{"compound": "Br₂Hg₃Te₂", "space_group": "I2₁3", "observed": "density 7.59 g/cm³ (cubic, calculated from X-ray cell)", "method": "r2SCAN+rVV10", "volumetric mass density [g/cc]": 7.69, "energy above the convex hull of competing phases [meV/atom]": -57, "cohesive energy Ec [eV/atom]": 1.87}
{"compound": "LaPd5", "space_group": "P6/mmm", "method": "DFT (PBEsol)", "volumetric mass density [g/cc]": 10.35, "electronic density of states at the Fermi level N(EF) [per eV per atom]": 0.98}
{"compound": "As₂Rh", "space_group": "P2₁/c", "observed": "density 8.15 g/cm³ (CoSb2 type, X-ray density, X-ray diffraction)", "method": "r2SCAN meta-GGA", "volumetric mass density [g/cc]": 8.01, "energy above the convex hull of competing phases [meV/atom]": -64, "cohesive energy Ec [eV/atom]": 4.29}
{"compound": "BeN₄Ti₃", "space_group": "R3m", "method": "r2SCAN meta-GGA", "volumetric mass density [g/cc]": 4.72, "cohesive energy Ec [eV/atom]": 6.30, "electronic density of states at the Fermi level N(EF) [per eV per atom]": 0.27}
{"compound": "HgRb₂Sb₂Sr", "space_group": "Pmc2₁", "method": "r2SCAN+rVV10", "volumetric mass density [g/cc]": 5.60, "cohesive energy Ec [eV/atom]": 2.36}
{"compound": "BeLaNi₄", "space_group": "P6̄m2", "method": "r2SCAN meta-GGA", "volumetric mass density [g/cc]": 7.81, "cohesive energy Ec [eV/atom]": 4.65, "electronic density of states at the Fermi level N(EF) [per eV per atom]": 0.649}
{"compound": "Zn2H4C(CO3)2", "space_group": "Cm", "method": "DFT (PBEsol)", "volumetric mass density [g/cc]": 3.00}
{"compound": "Au₂BiLi", "space_group": "Cmcm", "method": "r2SCAN meta-GGA", "volumetric mass density [g/cc]": 12.68, "energy above the convex hull of competing phases [meV/atom]": 60, "cohesive energy Ec [eV/atom]": 2.95, "electronic density of states at the Fermi level N(EF) [per eV per atom]": 0.34}
{"compound": "N₂ScZr", "space_group": "I4₁/amd", "method": "r2SCAN meta-GGA", "volumetric mass density [g/cc]": 5.83, "energy above the convex hull of competing phases [meV/atom]": -5, "cohesive energy Ec [eV/atom]": 6.93, "electronic density of states at the Fermi level N(EF) [per eV per atom]": 0.24}
{"compound": "Ni₅P₄Ti₃", "space_group": "Pm", "method": "r2SCAN meta-GGA", "volumetric mass density [g/cc]": 6.47, "energy above the convex hull of competing phases [meV/atom]": 7, "cohesive energy Ec [eV/atom]": 5.21, "electronic density of states at the Fermi level N(EF) [per eV per atom]": 0.46}
{"compound": "Cl₆TeTl₂", "space_group": "Fm3̄m", "method": "r2SCAN+rVV10", "volumetric mass density [g/cc]": 4.97, "energy above the convex hull of competing phases [meV/atom]": -45, "cohesive energy Ec [eV/atom]": 2.71}
{"compound": "RbTl2Cr3O12", "space_group": "P-3", "method": "r2SCAN+rVV10", "volumetric mass density [g/cc]": 5.03, "energy above the convex hull of competing phases [meV/atom]": 8, "cohesive energy Ec [eV/atom]": 4.48}
{"compound": "AsNiPd", "space_group": "P6̄2m", "observed": "AsNiPd (majakite): density 10.42 g/cm³ (X-ray density)", "method": "r2SCAN meta-GGA", "volumetric mass density [g/cc]": 9.64, "energy above the convex hull of competing phases [meV/atom]": 27, "cohesive energy Ec [eV/atom]": 4.18, "electronic density of states at the Fermi level N(EF) [per eV per atom]": 0.62}
{"compound": "Ge₂Ta", "space_group": "Cmcm", "observed": "Ge2Ta (CrSi2 type, P6222): density 11.28 g/cm³ (pycnometric)", "method": "r2SCAN+rVV10", "volumetric mass density [g/cc]": 10.94, "energy above the convex hull of competing phases [meV/atom]": 216, "cohesive energy Ec [eV/atom]": 5.51, "electronic density of states at the Fermi level N(EF) [per eV per atom]": 0.44}
{"compound": "NbS3-I", "space_group": "P-1", "observed": "density 4.143 g/cm³ (distorted ZrSe3 type)", "method": "r2SCAN+D4", "volumetric mass density [g/cc]": 4.05, "energy above the convex hull of competing phases [meV/atom]": 19}
{"compound": "MgAl2", "space_group": "Fd-3m", "method": "r2SCAN meta-GGA", "volumetric mass density [g/cc]": 2.36, "energy above the convex hull of competing phases [meV/atom]": 2, "cohesive energy Ec [eV/atom]": 2.97, "electronic density of states at the Fermi level N(EF) [per eV per atom]": 0.33}